PET-OMat-S (machine-learned potential) run on cesium vanadium chloride CsVCl6 (space group F-43m) finished: ΔEf = -1.48 eV per atom
DFT-HSE06 run on MnCu2Ba2O2Se2 (space group I4/mmm) (remark: doubtful: it includes the strain energy of another functional's geometry) finished: ΔEf = -1.61 eV per atom
rVV10 run on C10H16N2O3Te4 (space group C2/c) finished: ΔEf = -0.07 eV per atom
DFT-HSE06 run on palladium nickel germanide PdNiGe (space group P4/nmm) finished: ΔEf = -0.58 eV per atom
optB86b-vdW run on Pd3Al intermetallic (space group Fm-3m) finished: ΔEf = -0.57 eV per atom
DFT (LDA) run on potassium calcium hydride K2CaH4 (space group I4/mmm) finished: ΔEf = -0.44 eV per atom
r2SCAN+rVV10 run on K2NiF4-type NiLa2O4 (remark: doubtful: it includes the strain energy of another functional's geometry) finished: ΔEf = -3.09 eV per atom
SevenNet-0 (machine-learned potential) run on Nb2Cr2CN2 (space group Imm2) finished: ΔEf = -0.51 eV per atom
DFT-HSE06 run on Mg3Cd3S4Se2 (space group C2/m) finished: ΔEf = -1.03 eV per atom
DFT-PBEsol run on Mg2Ga intermetallic (space group P-62c) finished: ΔEf = -0.15 eV per atom [experimental value: formation enthalpy -27.2 kJ/mol (derived from measured fusion and liquid mixing enthalpies, fusion and mixing calorimetry)]
BLYP run on barium cadmium oxide Ba4CdO5 (space group I4/m) (remark: doubtful: it includes the strain energy of another functional's geometry) finished: ΔEf = -2.31 eV per atom
HSE06+D3(BJ) run on Sn3TiS2Se4Te2 (space group P3m1) (remark: doubtful: it includes the strain energy of another functional's geometry) finished: ΔEf = -0.31 eV per atom
r2SCAN+D3(BJ)-ATM run on C6H4F4Br2As2 (space group P-1) finished: ΔEf = -0.40 eV per atom
PET-OMat-S (machine-learned potential) run on BAlPSb (space group Fmm2) finished: ΔEf = 0.06 eV per atom
PET-OMat-S (machine-learned potential) run on magnesium lead mercury sulfide Mg2PbHg4S7 (space group R3m) finished: ΔEf = -0.51 eV per atom
MS1 run on platinum niobium selenide PtNb2Se6 (space group C2/m) (remark: doubtful: it includes the strain energy of another functional's geometry) finished: ΔEf = -0.62 eV per atom